First-principles data

Formula & System & Theory & Remark & Enthalpy at 298 K relative to the separated reactants [kJ/mol] \\
\hline
product adduct in the gas-phase ligand-exchange reaction of MoF$_{5}$ with Al(CH$_{3}$)$_{3}$ to give Mo(CH$_{3}$)F$_{4}$ and Al(CH$_{3}$)$_{2}$F & total electron spin 1/2 & ωB97M-V//ωB97X-D3(BJ) (ωB97X-V for some structures) & not checked against measurements & -241.4 \\
reactant complex of the gas-phase reaction MoO2Br2 + Si(OOH)(OSiH3)3 → MoO2(OOSi(OSiH3)3)Br + HBr & singlet; second reactant: a molecular model of a hydroperoxide; surface modeled: silica & PBE0-D3(BJ)//ωB97X-D3(BJ) & not checked against measurements & -46.5 \\
reactant complex of the gas-phase ligand exchange Ru(EtCp)(dmpd) + Al(CH3)3 → Ru(dmpd)(CH3) + Al(EtCp)(CH3)2 & singlet; dmpd: 2,4-dimethylpentadienyl & r2SCAN-D4//ωB97X-D3(BJ) & not checked against measurements & -44.8 \\
the reactant complex of the gas-phase reaction NH3 + Si(O)(OSiH3)2 → Si(OH)(NH2)(OSiH3)2 & singlet; second reactant: a molecular model of a silanone, which is an Si=O; surface modeled: silica & PBE0-D3(BJ)//ωB97X-D3(BJ) & not checked against measurements & -139.5 \\
the reactant complex of the gas-phase reaction HfCl4 + Si(OH)(CH3)(OSiH3)2 → Hf(OSi(CH3)(OSiH3)2)Cl3 + HCl & singlet; second reactant: a molecular model of a silanol beside a methyl; surface modeled: a low-k organosilicate & r2SCAN-D4//ωB97X-D3(BJ) & not checked against measurements & -78.9 \\
an intermediate of the gas-phase ligand exchange Pt(MeCp)(CH3)3 + Al(CH3)2Cl → Pt(MeCp)(CH3)2Cl + Al(CH3)3 & singlet, with both the old and the new bonds & ωB97M-V//ωB97X-D3(BJ) & not checked against measurements & 41.5 \\
product complex of the gas-phase ligand exchange Ir(acac)(CO)2 + Zn(C2H5)2 → Ir(C2H5)(CO)2 + Zn(C2H5)(acac) & singlet; acac: acetylacetonate & PW6B95-D3(BJ)//ωB97X-D3(BJ) & not checked against measurements & -48.1 \\
reactant complex of the gas-phase insertion Pt(CH3)2(cod) + SiCl2 → Pt(SiCl2CH3)(CH3)(cod) & singlet; cod: 1,5-cyclooctadiene & r2SCAN-D4//ωB97X-D3(BJ) & not checked against measurements & -67.1 \\
the reactant complex of the gas-phase reaction Si(OCH3)3(CH2CH2CH3) + SiH(OSiH3)3 → Si(OCH3)2(CH2CH2CH3)(Si(OSiH3)3) + CH3OH & singlet; second reactant: a molecular model of a hydride; surface modeled: silica & ωB97M-V//ωB97X-D3(BJ) & not checked against measurements & -37.0 \\
InF$_{2}$···SiH$_{3}$F product complex formed by gas-phase abstraction from InF$_{3}$ by SiH$_{3}$ & total electron spin 1/2 & PW6B95-D3(BJ)//ωB97X-D3(BJ) & not checked against measurements & -244.0 \\
pre-reaction complex of the gas-phase reaction MoOF$_{4}$ + SiCl(OSiH$_{3}$)$_{3}$ → MoOClF$_{3}$ + SiF(OSiH$_{3}$)$_{3}$ & singlet; second reactant: a molecular model of a chloride; surface modeled: silica & PW6B95-D3(BJ)//ωB97X-D3(BJ) & not checked against measurements & -56.4 \\
an intermediate of the gas-phase ligand exchange MoOF4 + AlCl3 → MoOClF3 + AlCl2F & singlet, with both the old and the new bonds & PBE0-D3(BJ)//ωB97X-D3(BJ) & not checked against measurements & -101.1 \\
reactant complex of the gas-phase abstraction Ni(tmeda)Cl2 + H → Ni(CH3N(CH3)CH2CHN(CH3)CH3)Cl2 + H2 & doublet; tmeda: tetramethylethylenediamine & PBE0-D3(BJ)//ωB97X-D3(BJ) & not checked against measurements & -98.0 \\
product complex of the gas-phase ligand exchange Mo(N(CH3)2)4 + SiH2Cl2 → Mo(N(CH3)2)3Cl + SiH2ClN(CH3)2 & in the singlet electronic state & r2SCAN-D4//ωB97X-D3(BJ) & not checked against measurements & -66.0 \\
reactant complex of the gas-phase reaction Al(CH3CH(CH3)O)(CH3)2 + HOSiH2OSiH2OH → Al(OSiH2OSiH2OH)(CH3)2 + CH3CH(CH3)OH & singlet; second reactant: a molecular model of a pair of neighbouring silanols; surface modeled: silica & r2SCAN-D4//ωB97X-D3(BJ) & not checked against measurements & -116.3 \\
reactant adduct in the vapor-phase ligand-exchange step RhF$_{6}$ + SiH$_{2}$Cl$_{2}$ → RhHF$_{5}$ + SiHCl$_{2}$F & quartet spin state & r2SCAN-D4//ωB97X-D3(BJ) & not checked against measurements & 38.8 \\